Relaxed structures from a DFT study of the aqueous cleavage of the Si-O bond of Si(OSiH3)(CH3)2-OSiH3 (a cluster model of a low-k organosilicate) by H2F3⁻; 3 further explicit waters

They can include metastable forms and fragments. Learned potentials proposed many of the starting structures.

The reactants' complex (2 C, 3 F, 20 H, 5 O and 3 Si atoms, charge -1, singlet), relaxed in B3LYP-D4 in a continuum of water:
33
pbc="F F F"
C 3.242 -0.478 -0.317
Si 1.458 -0.062 -0.064
C 1.063 0.717 1.56
O 0.963 0.967 -1.283
Si 1.563 1.578 -2.703
O 0.533 -1.428 -0.23
Si -0.024 -2.401 -1.449
F -2.556 1.587 3
F -2.856 -0.627 -0.617
F -2.117 2.899 1.179
O -0.523 -2.401 2.309
O -1.775 1.479 -0.95
O -2.884 -0.961 2.131
H 3.868 0.428 -0.256
H 3.584 -1.182 0.459
H 3.407 -0.948 -1.301
H 1.369 0.06 2.389
H 1.598 1.675 1.661
H -0.017 0.909 1.651
H 1.947 0.468 -3.608
H 2.75 2.422 -2.426
H 0.49 2.389 -3.317
H -1.08 -3.271 -0.892
H 1.092 -3.238 -1.957
H -0.553 -1.579 -2.561
H -2.373 0.286 -0.764
H -2.339 2.227 2.126
H -0.077 -2.108 1.494
H -1.368 -1.89 2.303
H -0.809 1.346 -1.066
H -1.884 2.041 -0.129
H -2.766 -0.045 2.47
H -2.925 -0.859 1.158

The products' complex (2 C, 3 F, 20 H, 5 O and 3 Si atoms, charge -1, singlet), relaxed in B3LYP-D4 in a continuum of water:
33
pbc="F F F"
C 1.08 -3.631 1.114
Si 0.207 -2.091 0.594
C -1.625 -2.107 0.779
O 0.629 -1.652 -0.926
Si 1.663 -1.839 -2.194
O -0.855 1.483 -0.874
Si -1.383 0.761 -2.265
F 0.78 -0.88 1.55
F -0.055 2.856 3.158
F 1.338 3.631 1.496
O -2.013 1.498 1.717
O 1.6 1.411 0.053
O -0.564 4.291 -0.363
H 0.767 -4.478 0.481
H 2.172 -3.517 1.024
H 0.839 -3.878 2.161
H -1.903 -2.327 1.822
H -2.061 -1.138 0.496
H -2.061 -2.887 0.133
H 2.371 -0.563 -2.44
H 2.65 -2.904 -1.886
H 0.884 -2.218 -3.395
H -2.109 -0.499 -1.981
H -2.316 1.706 -2.925
H -0.243 0.478 -3.171
H 0.603 3.225 2.405
H 1.585 2.233 0.603
H -1.651 1.473 0.808
H -1.333 1.969 2.239
H 1.559 0.677 0.689
H 0.102 1.388 -0.575
H -0.795 3.38 -0.635
H 0.138 4.148 0.308

An intermediate (2 C, 3 F, 20 H, 5 O and 3 Si atoms, charge -1, singlet), relaxed in B3LYP-D4 in a continuum of water:
33
pbc="F F F"
C 0.399 -0.902 -1.242
Si -0.43 -0.501 0.385
C -0.354 1.175 1.207
O -1.04 -1.779 1.282
Si -2.484 -2.526 1.49
O 1.275 -0.968 1.306
Si 1.421 -2.19 2.418
F -2.022 -0.218 -0.346
F -1.778 0.73 -4.447
F 3.125 0.376 0.734
O -1.975 1.707 -2.236
O 0.227 3.151 -1.656
O 2.661 1.981 -1.285
H -0.221 -0.642 -2.111
H 0.607 -1.984 -1.277
H 1.365 -0.385 -1.332
H -1.13 1.863 0.843
H -0.491 1.044 2.294
H 0.63 1.643 1.059
H -2.977 -3.125 0.225
H -2.274 -3.61 2.48
H -3.512 -1.593 2.015
H 0.574 -1.969 3.613
H 1.138 -3.521 1.833
H 2.844 -2.171 2.852
H 2.165 -0.334 1.042
H 2.832 1.383 -0.508
H -1.145 2.208 -2.007
H -2.052 1.001 -1.555
H 1.09 2.695 -1.478
H 0.045 3.659 -0.85
H 3.339 2.67 -1.229
H -1.848 1.13 -3.517

An intermediate (2 C, 3 F, 20 H, 5 O and 3 Si atoms, charge -1, singlet), relaxed in B3LYP-D4 in a continuum of water:
33
pbc="F F F"
C -1.516 0.913 -0.907
Si -0.098 1.213 0.271
C -0.151 2.556 1.573
O 1.24 0.153 0.257
Si 2.859 0.447 0.099
O -0.856 -0.054 1.523
Si 0.047 -0.88 2.641
F 0.786 2.246 -0.893
F 0.557 -1.459 -3.279
F -2.991 -1.003 1.249
O -2.031 -2.934 -0.371
O 1.052 1.293 -3.465
O 0.483 -2.199 -1.004
H -1.505 1.619 -1.749
H -2.479 1.007 -0.384
H -1.466 -0.109 -1.313
H 0.051 3.553 1.156
H 0.603 2.354 2.352
H -1.132 2.568 2.072
H 3.262 0.559 -1.323
H 3.56 -0.712 0.702
H 3.244 1.681 0.824
H -0.87 -1.281 3.739
H 1.114 -0.021 3.202
H 0.655 -2.112 2.082
H 0.511 -1.784 -2.292
H -2.01 -0.512 1.366
H -2.46 -2.249 0.194
H -2.57 -2.969 -1.176
H 0.874 0.336 -3.38
H 0.965 1.641 -2.554
H 0.722 -1.415 -0.459
H -0.45 -2.445 -0.752
